Computed values

Within HISS, a Sr2CuO2ClI(100) slab in I4mm (4.0 Å slab) is found to have a theoretical band gap of 0.00 eV.
A (001)-oriented film of YCoAl2 (approximately 14 Å thick, with Ge on the outermost Al sites) was studied in BEEF-vdW, where its theoretical band gap equals 0.00 eV.
Within PBEsol, the (100) surface of YCuBC in P4/nmm (5.3 Å film) is found to have a theoretical band gap of 0.00 eV.
The (010) surface of ScAu5 in C2/m (6.1 Å film) was studied in HSE06, where its theoretical band gap equals 0.00 eV.
RbNaCdTeSe in Ama2 was studied in HSE06, where its theoretical band gap equals 2.32 eV.
Within HISS+SOC, a PtCuGa4(101) slab in P4/mmm (6.7 Å slab) is found to have a theoretical band gap of 0.00 eV.
a Sr2GaSbP(100) slab in P2_1/m (13.9 Å slab) was studied in HSE06, where its theoretical band gap equals 0.00 eV.
Within HISS, a Ta2W2VC5(110) slab in I4/mmm (6.5 Å slab) is found to have a theoretical band gap of 0.00 eV.
Within HSE06, an YRuSb2(100) slab in P4/nmm (13.0 Å slab) is found to have a theoretical band gap of 0.00 eV.
Within HSE12s, a MgSc4PdCu2(11-20) slab in R-3m (7.0 Å slab) is found to have a theoretical band gap of 0.00 eV.
Within r²SCAN+SOC, Ru2CuAl3 in Pmma is found to have a theoretical band gap of 0.00 eV.
CSi7 in C2/m was studied in HSE06, where its theoretical band gap equals 0.00 eV.
Within HSE06, a MgLa2Zn(110) slab in Fm-3m (8.0 Å slab) is found to have a theoretical band gap of 0.00 eV.
a FeCoPt(100) slab in I4mm (6.7 Å slab) was studied in PBEsol, where its theoretical band gap equals 0.00 eV.
Within mBJ, Na5PO4Te in P4/nmm is found to have a theoretical band gap of 5.70 eV.
Within HISS, a Sr2Pd(100) slab in I4/mcm (14.9 Å slab) is found to have a theoretical band gap of 0.00 eV.